Cd2SeTe (P3m1, #156)
functional: WC
remark: doubtful: the gap is so narrow that the bands may be crossed or inverted
calculated minimum direct band gap: 0.017 eV

Bi2Li9Sb (Immm, #71), (001) facet, thickness t = 21.0 Å
functional: r2SCAN meta-GGA
calculated minimum direct band gap: 1.030 eV